r²SCAN predicts that the nearest metal to an H on metal at interstitial H (charge -1) in amorphous InGaZnO4 with a low mass density of 5.24 g cm⁻³ (remark: such values missed their lab check, which had only other elements; a learned potential made the glass; some sites include a lasting rearrangement of the glass; most sites probably have a lower form) has a size of the quadrupole coupling C_Q of ¹¹⁵In (mean over 10 sites where that is In) of 294 MHz, a size of the quadrupole coupling C_Q of ¹¹⁵In (lowest of 10 sites where that is In) of 199 MHz, a size of the quadrupole coupling C_Q of ¹¹⁵In (highest of 10 sites where that is In) of 454 MHz, a scatter (1σ) of the size of the quadrupole coupling C_Q of ¹¹⁵In (over 10 sites where that is In) of 90 MHz, a size of the quadrupole coupling C_Q of ¹¹⁵In (mean over the 5 sites where it's bonded to 4 O and 1 H) of 325 MHz and a size of the quadrupole coupling C_Q of ¹¹⁵In (mean over the 5 sites where it's bonded to 5 O and 1 H) of 262 MHz.
HSE06 on r2SCAN geometries gives the nearest metal to an H on metal at an O vacancy holding two H (charge 0) in amorphous multicomponent oxide with In, Ga and Zn cations in a mole ratio of 5:1:3 (remark: such values missed their lab check, which had only other elements; a learned potential made the glass; some sites include a lasting rearrangement of the glass) a size of the quadrupole coupling C_Q of ¹¹⁵In (mean over 6 sites where that is In) of 299 MHz, a size of the quadrupole coupling C_Q of ¹¹⁵In (lowest of 6 sites where that is In) of 188 MHz, a size of the quadrupole coupling C_Q of ¹¹⁵In (highest of 6 sites where that is In) of 462 MHz and a scatter (1σ) of the size of the quadrupole coupling C_Q of ¹¹⁵In (over 6 sites where that is In) of 108 MHz.